formula & symmetry & functional & net magnetization [μB per atom] \\
\hline
orthorhombic NiMgP & Pnma, No. 62 & r2SCAN & 0.00 \\
CdZnSeS & P3m1 & r²SCAN+rVV10 & 0.00 \\